MoNiP8 (space group P-31c, no. 163), cell and coordinates from the r²SCAN meta-GGA / r2SCAN + spin-orbit coupling / ballistic conductance per area (across the (0001) plane): 0.110 ×10¹⁵ S/m² / ballistic conductance per area (across the (10-10) plane): 0.0777 ×10¹⁵ S/m² / ballistic conductance per area (across the (11-20) plane): 0.0796 ×10¹⁵ S/m² / ballistic conductance per area (across the (10-11) plane): 0.0890 ×10¹⁵ S/m²
La3Pd4Ge4 (space group Immm), r2SCAN structure, axes a < b < c / GGA-PBEsol / ballistic conductance per area (across the (001) plane): 0.293 ×10¹⁵ S/m² / ballistic conductance per area (across the (100) plane): 0.539 ×10¹⁵ S/m² / ballistic conductance per area (across the (010) plane): 0.418 ×10¹⁵ S/m² / ballistic conductance per area (across the (110) plane): 0.488 ×10¹⁵ S/m² / ballistic conductance per area (across the (101) plane): 0.538 ×10¹⁵ S/m² / ballistic conductance per area (across the (011) plane): 0.417 ×10¹⁵ S/m²
La3Sn5 (space group Cmcm), r2SCAN structure, axes b < a < c / r2SCAN + spin-orbit coupling / ballistic conductance per area (across the (111) plane): 0.255 ×10¹⁵ S/m²
Y2Ru3Ge5 (space group Ibam, no. 72), after r2SCAN structural relaxation, unit cell with c < a < b / GGA-PBEsol / ballistic conductance per area (across the (111) plane): 0.108 ×10¹⁵ S/m²
khatyrkite (copper dialuminide) / RPBE (remark: not checked against measurements) / ballistic conductance per area (across the (001) plane): 1.14 ×10¹⁵ S/m² / ballistic conductance per area (across the (100) plane): 0.953 ×10¹⁵ S/m² / ballistic conductance per area (across the (110) plane): 0.903 ×10¹⁵ S/m² / ballistic conductance per area (across the (101) plane): 1.01 ×10¹⁵ S/m² / ballistic conductance per area (across the (111) plane): 1.00 ×10¹⁵ S/m² / ballistic conductance per area (mean over all planes): 0.988 ×10¹⁵ S/m²
D022 niobium trialuminide, TiAl3 prototype, Pearson symbol tI8 / RPBE (remark: not checked against measurements) / ballistic conductance per area (across the (001) plane): 0.109 ×10¹⁵ S/m² / ballistic conductance per area (across the (100) plane): 0.0918 ×10¹⁵ S/m² / ballistic conductance per area (across the (110) plane): 0.0899 ×10¹⁵ S/m² / ballistic conductance per area (across the (101) plane): 0.101 ×10¹⁵ S/m² / ballistic conductance per area (across the (111) plane): 0.0960 ×10¹⁵ S/m² / ballistic conductance per area (mean over all planes): 0.103 ×10¹⁵ S/m²
Lu5Ge3C (space group P63/mcm, no. 193), cell and coordinates from the r²SCAN meta-GGA / r²SCAN / ballistic conductance per area (across the (0001) plane): 0.417 ×10¹⁵ S/m² / ballistic conductance per area (across the (10-10) plane): 0.176 ×10¹⁵ S/m² / ballistic conductance per area (across the (11-20) plane): 0.176 ×10¹⁵ S/m² / ballistic conductance per area (across the (10-11) plane): 0.339 ×10¹⁵ S/m²
Pt2CuIn (space group P4/mmm, no. 123) / r2SCAN (VASP) (remark: not checked against measurements) / ballistic conductance per area (across the (001) plane): 0.549 ×10¹⁵ S/m² / ballistic conductance per area (across the (100) plane): 0.419 ×10¹⁵ S/m² / ballistic conductance per area (across the (110) plane): 0.413 ×10¹⁵ S/m² / ballistic conductance per area (across the (101) plane): 0.489 ×10¹⁵ S/m² / ballistic conductance per area (across the (111) plane): 0.455 ×10¹⁵ S/m² / ballistic conductance per area (mean over all planes): 0.473 ×10¹⁵ S/m²
SrZn11 (space group I41/amd, no. 141), cell and coordinates from the r²SCAN meta-GGA / r²SCAN / ballistic conductance per area (across the (001) plane): 0.273 ×10¹⁵ S/m² / ballistic conductance per area (across the (100) plane): 0.317 ×10¹⁵ S/m² / ballistic conductance per area (across the (110) plane): 0.311 ×10¹⁵ S/m² / ballistic conductance per area (across the (101) plane): 0.300 ×10¹⁵ S/m² / ballistic conductance per area (across the (111) plane): 0.309 ×10¹⁵ S/m²
LiBaGe2 (space group Pnma, no. 62), relaxed using the r2SCAN functional, b the shortest axis and c the longest / HSE / ballistic conductance per area (across the (001) plane): 0.0588 ×10¹⁵ S/m² / ballistic conductance per area (across the (100) plane): 0.272 ×10¹⁵ S/m² / ballistic conductance per area (across the (010) plane): 0.232 ×10¹⁵ S/m² / ballistic conductance per area (across the (110) plane): 0.227 ×10¹⁵ S/m² / ballistic conductance per area (across the (101) plane): 0.231 ×10¹⁵ S/m² / ballistic conductance per area (across the (011) plane): 0.217 ×10¹⁵ S/m²
YNiIn2 (space group Cmcm, no. 63), r2SCAN-relaxed structure, a < c < b / r2SCAN + spin-orbit coupling / ballistic conductance per area (across the (111) plane): 0.430 ×10¹⁵ S/m²
YNi2Ge2 (space group I4/mmm, no. 139) / TASK (remark: not checked against measurements) / ballistic conductance per area (across the (001) plane): 0.695 ×10¹⁵ S/m² / ballistic conductance per area (across the (100) plane): 0.624 ×10¹⁵ S/m² / ballistic conductance per area (across the (110) plane): 0.604 ×10¹⁵ S/m² / ballistic conductance per area (across the (101) plane): 0.659 ×10¹⁵ S/m² / ballistic conductance per area (across the (111) plane): 0.624 ×10¹⁵ S/m² / ballistic conductance per area (mean over all planes): 0.663 ×10¹⁵ S/m²